First-principles data

| compound | space group | theory | calculated band gap [eV] |
|---|---|---|---|
| IrPd₄Sb₅ | No. 15 | r²SCAN | 0.0 |
| CuMg(SO4)F | P-1 | an optimally tuned hybrid with spin-orbit coupling | 6.3 |